Au₂Al (P6₃/mmc) | PET-OMat-S (machine-learned potential) | formation energy from the elements -0.28 eV atom⁻¹ [lab value: Au2Al (γ): formation enthalpy = -104.7 kJ/mol]
InCrO₃ (Pna2₁), +2.4% biaxial strain in the (100) plane | PBE | unit-cell edge length a 5.316 angstrom | cell length b 5.414 angstrom | cell length c 7.802 angstrom | mass per unit volume 6.354 g/cm3 | ⟨dNN⟩ 2.040 angstrom | minimum first-shell coordination distance d_min of In 2.159 angstrom
cubic perovskite CaZrO₃ | PBE | calculated Eg 3.32 eV
Cu₂CdO₄ (I4₁/a) | SevenNet-0 (machine-learned potential) | lowest zone-centre optic mode frequency (negative when imaginary) 96.20 cm⁻¹
ordered PbS₀.₂₅Se₀.₇₅ (P4/mmm), -3% uniaxial strain along [001] | r²SCAN | lowest zone-centre optic mode frequency (negative when imaginary) -42.00 cm⁻¹
ordered Sn₀.₅Ge₀.₂₅Si₀.₂₅ (Pm), +3.6% shear strain between [010] and [100] | PBE+D3 | DOS near EF (about ±0.4 eV) 0.091 states/eV per atom | ΔE vs. the undeformed cell 3.709 meV atom⁻¹ | τ 1.170 GPa
ferroelectric orthorhombic HfO₂, +2% uniaxial strain along [100] | AM05 | reciprocal of the direction-averaged inverse hole effective mass 2.133 m_e
Zr₄H₅ (P4̄2m) | PET-OMat-S (machine-learned potential) (remark: without LO-TO splitting) | highest-frequency Γ mode without LO–TO splitting 1264 cm⁻¹
RuMo₃N₄ (P6₃mc), at 5 GPa | PBEsol | DOS near EF (about ±0.4 eV) 0.361 states/eV per atom
Cd₇SeSTe₅ (Cm), on the lattice of Hg7SeSTe5 | WC | reciprocal of the direction-averaged inverse hole effective mass 0.147 m_e
Nd2Co15Ga2 (R-3m) | PBE | cell volume per atom 13.3 Å³ per atom
Sr₃ZrTi₂O₉ (P4/mmm) | PBEsol | cell volume per atom 12.6 Å³ per atom
bronze-phase TiO₂ | PET-OMAD-S (machine-learned potential) | energy per atom referenced to the Pnma structure -48.91 meV atom⁻¹
ordered PbS₀.₄Se₀.₆ (R3̄m), +0.5% uniaxial strain along [11-20] | LDA | ΔE vs. the undeformed cell 0.136 meV atom⁻¹ | σ_uniaxial (tensile > 0) 0.336 GPa
ZrTiSe4 (P2/m), +2.4% biaxial strain in the (100) plane, other dimensions held | r²SCAN+D3(BJ) | ΔE vs. the undeformed cell 11.31 meV atom⁻¹ | ⟨σ∥⟩ (tension positive) 3.211 GPa
HfGe₅N₈ (I4̄) | PET-MAD-S 1.6 (machine-learned potential) | bulk modulus B0 187 GPa